## LiMn2AlO6 [R3]
r2SCAN+U results
largest site-resolved magnetic moment: 2.61 μ_B
μ_0M: 0.78 T
FM stabilisation energy against the most favourable competing order: 2 meV per magnetic atom